AlGa5N2P4 (P3m1), +1.6% biaxial strain parallel to (11-20)
functional: PBEsol
remark: without LO-TO splitting
highest optical phonon frequency at Γ: 602 cm⁻¹

Pd3Ge (I4/mcm)
functional: r2SCAN
unit-cell edge length a: 5.443 Å
lattice constant c: 8.038 Å
density: 10.93 g/cm³
⟨d_NN⟩: 2.543 Å

TaMg2N3 (C2/m)
functional: r2SCAN
theoretical lowest direct band-gap energy E_dir: 1.915 eV

Zr2RuIn (P4/mmm)
functional: r2SCAN
remark: without LO-TO splitting
highest optical phonon frequency at Γ: 210 cm⁻¹

AgYBaSSe2 (Cmcm)
functional: PBEsol
bulk modulus B: 54 GPa

IrPbRbH6 (P3m1)
functional: PET-OMat-S (machine-learned potential)
remark: without LO-TO splitting
highest optical phonon frequency at Γ: 2012 cm⁻¹

Ta3Cr (P4/mmm)
functional: PET-OMat-S (machine-learned potential)
V/N: 17 A^3/atom

Sr3WO6 (C2/m)
functional: vdW-DF
V/N: 16 A^3/atom

CuNiY2C (P4/mmm)
functional: optB86b-vdW
formation enthalpy: -0.4 eV/atom

SrCa3Se8 (P2)
functional: AM05
remark: doubtful: the gap is so narrow that the bands may be inverted
electron band mass: 0.11 m_0

Ba3Ti2S6 (I4/mmm), +1% biaxial strain in the (001) plane
functional: PBEsol
electronic density of states near the Fermi level (within about 0.4 eV): 0.631 states/eV per atom
degree of spin polarisation around E_F: 12.56 %
largest on-site spin moment: 0.143 Bohr magnetons
E(ε) − E(0): 2.153 meV/atom
average in-plane stress (σ_xx + σ_yy)/2 (tensile > 0): 1.431 GPa

AuPtCa2P2 (P-6m2), under biaxial strain of +4.5% in the (001) plane, other dimensions fixed
functional: r2SCAN
remark: without LO-TO splitting
highest optical phonon frequency at Γ: 262 cm⁻¹

Sn2Rh2Ca (Fmmm)
functional: HSE06
theoretical energy band gap: 0.0 eV

VTi3C2Sb2 (P3m1)
functional: r2SCAN
unit-cell edge length a: 3.236 Å
lattice constant c: 12.83 Å
density: 6.598 g/cm³
⟨d_NN⟩: 2.309 Å

Sr2Ni2Ru2Si3Ge (C2), +1.5% biaxial strain in the (001) plane
functional: PET-OMat-S (machine-learned potential)
lowest optical phonon frequency at Γ (imaginary shown as negative): 100.2 cm⁻¹

Ti3In (Pm-3m)
functional: LDA
theoretical energy band gap: 0.0 eV